According to DFT (r2SCAN), YNiBe2 [R-3m, No. 166] has a volume of 13.6 Å³ per atom.
According to r2SCAN+rVV10, ZrF2 [P63/mmc] has a volume of 13.6 Å³ per atom.
At the hybrid DFT (HSE06) level, KYHf3CN4 [P63mc] shows a lattice thermal conductivity along a at 300 K by the Boltzmann equation in HSE06 of 21.37 W/(m K), a lattice thermal conductivity along b at 300 K by the Boltzmann equation in HSE06 of 21.37 W/(m K), a lattice thermal conductivity along c at 300 K by the Boltzmann equation in HSE06 of 3.38 W/(m K), a free path beyond which half of the heat is carried at 300 K by the Boltzmann equation in HSE06 of 29.1 nm, a mean lattice thermal conductivity with one isotope of each element at 300 K by the Boltzmann equation in HSE06 of 15.81 W/(m K) and a share of the heat-carrying phonons' scattering that is by four-phonon collisions at 300 K by the Boltzmann equation in HSE06 of 7.7 %.
According to DFT (r2SCAN), Np3O8 [Pm, No. 6] has a net moment of 0.00 μB per atom.
According to r2SCAN, from the optical spectrum, SrAg6Al4Ge2O12 [Cm] has a plasma energy of the free electrons of 3.66 eV.
At the r2SCAN+rVV10 level, the (041) surface of PaTe5 [Cmcm, No. 63] shows a surface energy of 0.22 J/m².
According to DFT (PBEsol), Ti3Pt2CuO [Fd-3m] has a density of 11.03 g/cm³, an energy above competing phases of 29 meV/atom and a states at Fermi level of 0.56 per eV per atom.
At the AMSET without the carriers' screening of phonons (r2SCAN's bands fitted to HSE06's, with spin-orbit coupling) level, GaSi2AsTe6 [R3, No. 146] (temperature: 600, bands: hse06, carriers: holes, doping: 19) shows a Seebeck coefficient with 10¹⁹ holes per cm³ at 600 K by AMSET of 453 μV/K, a peak power factor with holes at 600 K by AMSET of 15.2 μW/(cm K²), a peak power factor with holes at 600 K by AMSET along the best axis of 18.2 μW/(cm K²), a ratio of the best axis's peak power factor with holes at 600 K by AMSET to the worst axis's at that doping of 1.9 and a peak figure of merit with holes at 600 K for an assumed lattice of 0.71.
According to r2SCAN+rVV10, the (102) surface of AgCuSnTe3 [P2_1/m, No. 11] has a surface energy of 0.34 J/m².
At the r2SCAN+rVV10 level, Te7S [P3_221, No. 154] shows a shear modulus of 12 GPa and a Young's modulus of 31 GPa.
According to r2SCAN+rVV10, the (0001) surface of Si2AsP [R3m] has a surface energy of 0.14 J/m².
According to r2SCAN+U, Pb3Zn3W2O12 [Ia-3d, No. 230] has a shear modulus of 50 GPa and a Young's modulus of 133 GPa.
According to r2SCAN+rVV10, the (10-10) surface of NF3 [P63] has an ionization potential of 9.01 eV.
According to r2SCAN+U+rVV10, Co7Si12O24Cl14 [P-3] (remark: the magnetic order is undecided) has a net moment of 0.37 μB per atom.
According to DFT (r2SCAN), LiMgTa2S4Cl [P-6c2, No. 188] has a net moment of 0.00 μB per atom.
According to r2SCAN+rVV10, NiAs-type PtSn [P6_3/mmc, No. 194] has a density of 12.95 g/cm³, an energy above competing phases of -83 meV/atom, a cohesive energy of 5.35 eV/atom and a states at Fermi level of 0.34 per eV per atom. In the lab, it shows a density of 13.18 g/cm³ (niggliite, nickeline group).
At the r2SCAN+rVV10 level, the (130) surface of CsGaTe2 [C2/c] shows a surface energy of 0.21 J/m².
According to r2SCAN+D4, AlSi2S [P-3m1, No. 164] has a net moment of 0.00 μB per atom.
At the DFT (r2SCAN) level, Cd3InAsSe2S [Pmm2, No. 25] shows a shear modulus of 18 GPa and a Young's modulus of 50 GPa.
At the DFT (r2SCAN) level, Sn3Ge5Si2O20 [P2] shows a bulk modulus of 246 GPa.
According to DFT (r2SCAN), Os15PtSi16 [R3] has an energy of formation of -0.35 eV per atom.
According to Boltzmann equation in the hybrid HSE06, FeF4 [C2/c, No. 15] (temperature: 300) has a mean width of the phonons, as a share of their frequency, at 300 K by the Boltzmann equation in HSE06 of 7.18 % and a share of the lattice thermal conductivity that is tunnelling between modes at 300 K by the Boltzmann equation in HSE06 of 43.84 %.
At the r2SCAN+U+rVV10 level, Ca9MnO8(AsO4)2 [R-3m] shows a bulk modulus of 108 GPa.
According to hybrid DFT (HSE06), PbThMo10Re2Se6S10 [P-1, No. 2] (temperature: 300) has a lattice thermal conductivity along c at 300 K by the Boltzmann equation in HSE06 of 0.65 W/(m K).
According to DFT (r2SCAN), Ba2Mg4BiSb3 [P-3m1, No. 164] has a net moment of 0.00 μB per atom.
At the hybrid DFT (HSE06) level, GaP shows a calculated band gap of 2.26 eV. Experiment gives it a band gap of 2.27 eV.
According to strained cells' levels (r2SCAN, without spin-orbit coupling), alpha-SnSe [Pnma] (temperature: 600, bands: hse06, carriers: electrons, doping: 19) has an electrons' deformation potential of 1.8 eV.
According to r2SCAN+rVV10, Nb5TlPb2Te2 [P4/mmm, No. 123] has a net moment of 0.00 μB per atom.
At the r2SCAN+rVV10 level, the (210) surface of BiZnAlSe4 [P4/nnc, No. 126] (remark: may be polar) shows a surface energy of 0.47 J/m².
At the DFT (r2SCAN) level, Pd2TiO6 [C2/m, No. 12] shows a density of 5.81 g/cm³, an energy above competing phases of 21 meV/atom and a cohesive energy of 4.71 eV/atom.
At the DFT (r2SCAN) level, the (100) surface of D0a Cu3Al shows a surface energy of 1.52 J/m².
According to DFT (r2SCAN), ordered Mg0.5Cd0.5Sb [P2_12_12_1, No. 19] (temperature: 300) has a lattice thermal conductivity along c at 300 K by the Boltzmann equation in r2SCAN of 1.87 W/(m K).